CaSn2Se3 in C2/m, monoclinic, (010) face, 6.3 Å slab by DFT (PBEsol) -> electron work function 4.76 eV
Sr3AgIn, film, in (001) orientation,, thickness ≈ 11 Å, indexed as {110} in the underlying tetragonal cell, Ga substituted for the outermost In by HISS -> electron work function 2.89 eV
PtPdNi2, film, in (11-20) orientation,, roughly 8 Å in thickness, outermost Pd sites occupied by Zn by BEEF-vdW -> electron work function 4.85 eV
GaSn2Sb in I-42d, tetragonal, (110) face, 9.0 Å slab by MS-B86bl -> electron work function 4.12 eV
B19 TiPt, (110) face, 8.2 Å slab by MS0 -> electron work function 4.33 eV
VPt7 in I4/mmm, tetragonal, (100) face, 3.9 Å slab by PBEsol+SOC -> electron work function 5.61 eV
CaZnPtGe2 in I-4m2, tetragonal, (100) face, 6.2 Å slab by r2SCAN meta-GGA -> electron work function 3.99 eV
La4YSe5 in I4/m, tetragonal, (001) face, 9.0 Å slab by r2SCAN+SOC -> electron work function 2.20 eV
Sr5CaZn4 in P4/mmm, tetragonal, (110) face, 8.2 Å slab by r2SCAN meta-GGA -> electron work function 2.72 eV
Nb3Ge2 in P4/mbm, tetragonal, (100) face, 3.4 Å slab by HSE06 hybrid DFT -> electron work function 4.28 eV
Ag4Cu3 in I4/mmm, tetragonal, (001) face, 12.6 Å slab by r2SCAN meta-GGA -> electron work function 4.20 eV
Au6AgSn8 in R-3, rhombohedral, (11-20) face, 8.1 Å slab by r2SCAN meta-GGA -> electron work function 4.35 eV
Sr3Mg2Zn7 in C2/m, monoclinic, (100) face, 14.0 Å slab by HSE06 hybrid DFT -> electron work function 3.02 eV
Fe5PtPdNi3 in Amm2, (010) surface, 5.4 Å film by HSE06 hybrid DFT -> electron work function 4.43 eV
Ti6AuAs2 in P-62m, hexagonal, (10-10) face, 6.1 Å slab by DFT (PBEsol) -> electron work function 4.04 eV
SbTeSe in C2/m, monoclinic, (100) face, 6.3 Å slab by HSE06 hybrid DFT -> electron work function 5.52 eV
MgZrRh in Pnma, orthorhombic, (001) face, 16.3 Å slab by DFT-LDA -> electron work function 3.78 eV
NbNi2Al in P63/mmc, hexagonal, (11-20) face, 10.0 Å slab by DFT (PBEsol) -> electron work function 4.71 eV
SrPt4Ga2 in P42/mnm, (001) surface, 4.0 Å film by r2SCAN meta-GGA -> electron work function 3.93 eV
V3AsN in Cmcm, orthorhombic, (110) face, 8.8 Å slab by r2SCAN meta-GGA -> electron work function 3.93 eV
TiTaMoAl in P4mm, tetragonal, (110) face, 11.5 Å slab by r2SCAN meta-GGA -> electron work function 4.81 eV
FeCoNi in Pnma, orthorhombic, (001) face, 7.4 Å slab by r2SCAN meta-GGA -> electron work function 4.08 eV
Ti2Nb2CN3 in C2/m, monoclinic, (010) face, 4.6 Å slab by r2SCAN meta-GGA -> electron work function 3.51 eV
FeNi2, (001) film, about 9 Å thick, with Co for the outermost Fe by r2SCAN meta-GGA -> electron work function 4.67 eV